Simulation summary

| Formula | Space group | Case | Method | E_rel (reference: P4/mmm ordering, 33% unlike pairs) [meV per atom] |
|---|---|---|---|---|
| tetragonal FeCoAl2 | P4/mmm | P4/mmm ordered phase, 67% dissimilar pairs | EAM (force field) | -2.806 |